DFT-r2SCAN predicts that Cu4ScY3 (Im-3m) (remark: doubtful: the cell and its end members may not have kept one structure) has an E_mix (ref. YCu and ScCu, both Pm-3m) of 22.71 meV/atom.